With GGA-PBEsol, we obtain for tetragonal HfTi3Mn2 [#123] an atomic volume of 14.8 Å3/atom.
With PBEsol+SOC, we obtain for tetragonal TmCo2Ge2 [#139] a DOS near EF (about ±0.2 eV) of 2.160 states/eV per atom, a largest on-site spin moment of 1.201 μ_B and a magnitude of the largest atomic orbital magnetic moment of 2.207 μ_B.
With SOGGA, we obtain for CaRu2S4O2 [C2] (remark: doubtful: it includes the strain energy of another functional's geometry) an E_mix (ref. CaRu2O6 and CaRu2S6, both P-31m) of 122.0 meV atom⁻¹.
With PET-MAD-S 1.6 (machine-learned potential), we obtain for monoclinic Cd4Hg2Se5Te [#8] an elastic Debye temperature θD of 155.3 K.